First-principles data

| Formula | Case | Theory | Remark | ΔH_rxn(298 K) [eV] |
|---|---|---|---|---|
| overall reaction RhF₆ (g) + 3H₂ (g) → Rh (s) + 6HF (g) | - | CCSD(T) with measured sublimation enthalpies | - | -10.73 |
| reaction Co(iPr-amd)2(g) + Si2Cl6(g) → CoSi2(s) + 6 C2H4(g) + 4 HCN(g) + 6 HCl(g) | iPr-amd: N,N'-diisopropylacetamidinate | ωB97M(2) with measured sublimation enthalpies and rev-vdW-DF2's formation energy of the solid | the same calculation in ωB97M-V missed its lab check | 13.32 |
| the reaction Ir(CH2CHCH2)3(g) + 3 HCHO(g) → Ir(s) + 3 CH2CCH2(g) + 3 CO(g) + 9/2 H2(g) | - | ωB97M(2) with measured sublimation enthalpies | the same calculation in ωB97M-V missed its lab check | 4.23 |
| the reaction Ti(C6H6)2(g) + SiH3CH3(g) → TiSi(s) + 19/9 C6H6(g) + 2 H2(g) + 1/3 CH4(g) | - | ωB97M-V with measured sublimation enthalpies and rev-vdW-DF2's formation energy of the solid | this method missed its lab check | -2.06 |
| reaction 1/2 [ScI3]2(g) + 6 SiH2I2(g) → ScSi(s) + 5 SiHI3(g) + 7/2 H2(g) | - | CCSD(T) with measured sublimation enthalpies and rev-vdW-DF2's formation energy of the solid | - | 1.11 |
| the reaction WBr5(g) + 5/2 HCHO(g) → W(s) + 5/2 CO(g) + 5 HBr(g) | - | ωB97M-V with measured sublimation enthalpies | this method missed its lab check | -0.14 |
| reaction 1/2 [Cu(Me-amd)]2(g) + 7/6 [AlI3]2(g) + 7/2 H2(g) → CuAl2(s) + 1/3 AlH2(Me-amd)(g) + 2/3 CH3CHNCH3(g) + 2/3 HCN(g) + 7 HI(g) | Me-amd: N,N'-dimethylacetamidinate | CCSD(T) with measured sublimation enthalpies and rev-vdW-DF2's formation energy of the solid | - | 7.99 |
| reaction 2 Co(acac)3(g) + 11 SiCl4(g) → Co2Si(s) + 10 SiCl2(g) + 9 C2H2(g) + 12 CO(g) + 24 HCl(g) | acac: acetylacetonate | ωB97M-V with measured sublimation enthalpies and rev-vdW-DF2's formation energy of the solid | this method missed its lab check | 65.01 |
| the reaction Ti(CH3CH(CH3)O)4(g) → Ti(s) + 3 CH3C(CH3)O(g) + CH3CH2CH3(g) + H2O(g) | - | ωB97M-V with measured sublimation enthalpies | this method missed its lab check | 4.62 |
| reaction Ni(Me-amd)2(g) + 3/5 Si2H6(g) → Ni(s) + 6/5 [CH3][N]1[SiH]2[N]([CH3])[C]12[CH3](g) + 4/5 C2H6(g) + 8/5 CH2NH(g) | Me-amd: N,N'-dimethylacetamidinate | CCSD(T) with measured sublimation enthalpies | - | 0.66 |
| the reaction 3 Al(N(CH3)2)3(g) + Sc(N(CH3)2)3(g) → Al3Sc(s) + 12 CH3NCH2(g) + 6 H2(g) | - | CCSD(T) with measured sublimation enthalpies and rev-vdW-DF2's formation energy of the solid | - | 14.58 |
| reaction Cu(hfac)2(g) + [AlI3]2(g) + 21/2 H2(g) → CuAl(s) + Al(hfac)I2(g) + CH3CCH(g) + C2H4(g) + 2 H2O(g) + 6 HF(g) + 4 HI(g) | hfac: hexafluoroacetylacetonate | ωB97M(2) with measured sublimation enthalpies and rev-vdW-DF2's formation energy of the solid | the same calculation in ωB97M-V missed its lab check | -1.12 |
| reaction Pt(acac)2(g) + 3 HCHO(g) → Pt(s) + 3 C2H4(g) + 7 CO(g) + 4 H2(g) | acac: acetylacetonate | CCSD(T) with measured sublimation enthalpies | - | 3.06 |
| reaction Ti(C₆H₆)₂(g) + 2 SiH₃Cl(g) → TiSi₂(s) + 2 C₆H₆(g) + 2 H₂(g) + 2 HCl(g), per Ti(C₆H₆)₂ consumed | - | CCSD(T) with measured sublimation enthalpies and rev-vdW-DF2's formation energy of the solid | - | -0.56 |
| the reaction Ru(CH2CHCHCH2)(PhEt)(g) + 4 CH3CH2OH(g) → Ru(s) + 4 CH3CHO(g) + 6 C2H4(g) | PhEt: ethylbenzene | ωB97M-V with measured sublimation enthalpies | this method missed its lab check | 3.67 |
| overall deposition reaction RuF₅(g) + 4/3 Al(CH₃)₃(g) → RuAl(s) + 1/3 AlF₃(g) + 4 CH₃F(g) | - | ωB97M(2) with measured sublimation enthalpies and rev-vdW-DF2's formation energy of the solid | the same calculation in ωB97M-V missed its lab check | -5.80 |